First-principles data

DFT (r2SCAN) run on reduced-density amorphous InGaZnO4 (ρ = 4.75 g cm⁻³), O atom (bonded to 2 In, 1 Ga and 1 Zn; 2.79 Å from the defect) at an O vacancy holding one H (charge +1; as H on metal; the missing O was bonded to 2 In, 1 Ga and 1 Zn; nearest metals Ga at 2.0 Å, In at 2.0 Å, In at 2.5 Å, Zn at 2.8 Å and Zn at 3.5 Å) (remark: such values missed their lab check; a learned potential made the glass; the sign means little, as η is near 1) finished: ¹⁷O quadrupole coupling constant (C_Q) = 3.46 MHz, electric field gradient asymmetry parameter = 0.95
HSE06 on r²SCAN geometries run on amorphous In-Ga-Zn oxide (In:Ga:Zn = 1:3:2), O atom (bonded to 2 Ga and 1 Zn; 3.36 Å from the defect) at interstitial H (charge +1; as a hydroxyl; nearest metals Zn at 2.2 Å, Zn at 2.4 Å, Ga at 2.4 Å, Zn at 2.5 Å and Zn at 2.5 Å) (remark: such values missed their lab check; a learned potential made the glass) finished: ¹⁷O quadrupole coupling constant (C_Q) = 4.64 MHz
HSE06 on r²SCAN geometries run on amorphous In-Ga-Zn oxide (In:Ga:Zn = 3:1:1), O atom (bonded to 1 In and 2 Ga; 3.75 Å from the defect) at an O vacancy holding one H (charge +1; as H on metal; the missing O was bonded to 2 In and 1 Zn; nearest metals In at 1.8 Å, Zn at 1.9 Å, In at 2.1 Å, In at 3.3 Å and Zn at 3.4 Å) (remark: such values missed their lab check; a learned potential made the glass; includes a lasting rearrangement of the glass) finished: ¹⁷O quadrupole coupling constant (C_Q) = 3.23 MHz
DFT (r2SCAN) run on In-Ga-Zn oxide (amorphous, 2:1:1 metal atomic ratio), O atom (bonded to 1 In and 2 Ga; 2.89 Å from the defect) at an O vacancy holding two H (charge +2; as one H on metal and a hydroxyl; the missing O was bonded to 3 In and 1 Zn; nearest metals Zn at 1.8 Å, In at 2.1 Å, In at 2.4 Å, In at 2.4 Å and Ga at 3.8 Å) (remark: such values missed their lab check; a learned potential made the glass) finished: ¹⁷O quadrupole coupling constant (C_Q) = 4.65 MHz, electric field gradient asymmetry parameter = 0.28
LAK on r²SCAN geometries run on amorphous In-Zn oxide (In:Zn = 1:2), O atom (bonded to 2 In and 2 Zn; 2.60 Å from the defect) at an O vacancy (charge +2; the missing O was bonded to 4 In; nearest metals In at 2.1 Å, In at 2.2 Å, In at 2.4 Å, In at 2.8 Å and Zn at 3.0 Å) (remark: such values missed their lab check; a learned potential made the glass; includes a lasting rearrangement of the glass) finished: ¹⁷O quadrupole coupling constant (C_Q) = -3.37 MHz
HSE06 on r²SCAN geometries run on In-Ga-Zn oxide (amorphous, 1:2:1 metal atomic ratio), O atom (bonded to 3 Ga at 1.83 to 1.95 Å), quenched structure 2, no defects (remark: such values missed their lab check; a learned potential made the glass) finished: ¹⁷O quadrupole coupling constant (C_Q) = 5.17 MHz
HSE06 on r²SCAN geometries run on amorphous Ga2O3 (a-Ga2O3), O atom (bonded to 3 Ga; to 4 Ga without the defect; 3.31 Å from the defect) at interstitial H (charge +1; as a hydroxyl; nearest metals Ga at 2.4 Å, Ga at 2.5 Å, Ga at 2.6 Å, Ga at 2.7 Å and Ga at 3.2 Å) (remark: such values missed their lab check; a learned potential made the glass) finished: ¹⁷O quadrupole coupling constant (C_Q) = 3.95 MHz
LAK on r²SCAN geometries run on In-Ga-Zn oxide (amorphous, 1:1:2 metal atomic ratio), O atom (bonded to 2 In and 2 Zn; 3.17 Å from the defect) at an O vacancy (charge 0; the missing O was bonded to 2 In and 2 Zn; nearest metals Zn at 1.7 Å, In at 1.7 Å, In at 2.3 Å, Zn at 3.0 Å and Ga at 3.5 Å) (remark: such values missed their lab check; a learned potential made the glass; the structure isn't a minimum in HSE06) finished: ¹⁷O quadrupole coupling constant (C_Q) = -2.15 MHz
DFT (r2SCAN) run on amorphous ternary oxide containing indium and gallium in a mole ratio of 3 to 1, O atom (bonded to 4 In; 3.95 Å from the defect) at interstitial H (charge +1; as a hydroxyl; nearest metals In at 2.6 Å, In at 2.7 Å, In at 2.8 Å, Ga at 2.9 Å and In at 3.5 Å) (remark: such values missed their lab check; a learned potential made the glass) finished: ¹⁷O quadrupole coupling constant (C_Q) = -2.99 MHz, electric field gradient asymmetry parameter = 0.64
LAK on r²SCAN geometries run on In-Ga-Zn oxide (amorphous, 1:1:4 metal atomic ratio), O atom (bonded to 4 Zn at 1.86 to 2.36 Å), quenched structure 2, no defects (remark: such values missed their lab check; a learned potential made the glass) finished: ¹⁷O quadrupole coupling constant (C_Q) = -2.28 MHz
DFT (r2SCAN) run on amorphous ternary oxide containing indium and gallium in a mole ratio of 1 to 1, O atom (bonded to 3 In and 1 Ga; 3.20 Å from the defect) at interstitial H (charge -1; as a hydroxyl; nearest metals Ga at 2.3 Å, In at 2.5 Å, In at 2.7 Å, In at 2.7 Å and In at 2.9 Å) (remark: such values missed their lab check; a learned potential made the glass; metals trap two of the electrons, and in HSE06 such forms are almost never as stable as charge +1) finished: ¹⁷O quadrupole coupling constant (C_Q) = 3.86 MHz, electric field gradient asymmetry parameter = 0.38